aluminium arsenide (AlAs) (F-43m), in compression along [110], other stresses relaxed; r2SCAN meta-GGA; interatomic distance of the most elongated Al-As neighbor pair at 10% strain in compression 2.443 Å; interatomic distance of the most elongated Al-As neighbor pair at 12% strain in compression 2.438 Å
the reaction SiH3N(CH3)2* → SiH2N(CH3)2* + H* on Si-terminated CoSi2(111) precovered with 3.6 N(CH3)2 per nm², 1.12 nm² cell; optB88-vdW//rev-vdW-DF2 (remark: the same calculation in rev-vdW-DF2 missed its lab check on clean surfaces' barriers); activation barrier relative to the adsorbed reactant 0.78 eV; transition-state energy relative to the gas-phase reactant 0.18 eV
a-In–Ga–Zn–O with cation ratio In:Ga:Zn = 3:2:1, In atom (bonded to 6 O; to 5 O without the defect; 2.72 Å from the defect) at an O vacancy holding two H (charge +2; as one H on metal and a hydroxyl; the missing O was bonded to 2 In and 1 Ga; nearest metals In at 2.0 Å, In at 2.1 Å, Ga at 2.8 Å, Ga at 3.0 Å and Ga at 3.4 Å); r2SCAN meta-GGA (remark: such values missed their lab check, which had only other elements; a learned potential made the glass; the sign means little, as η is near 1); quadrupole coupling constant C_Q of ¹¹⁵In 309 MHz; asymmetry parameter η of the electric field gradient tensor 0.95
the reaction Cu(CH3C(O)CHC(CH2)O)* → Cu* + CH3C(O)CHC(CH2)O* on Al/Cu-terminated θ-CuAl2(101); harmonic transition-state theory on r2SCAN+rVV10//rev-vdW-DF2 (remark: the same calculation in rev-vdW-DF2 missed its lab check on barriers; no saddle, as the path falls straight to the products); log10 k_fwd (s⁻¹) at 200 °C 12.9; log10 k_fwd (s⁻¹) at 300 °C 12.9; log10 k_fwd (s⁻¹) at 400 °C 12.8; log10 of the site-normalized backward rate constant in s⁻¹ at unit coverages, 300 °C 9.1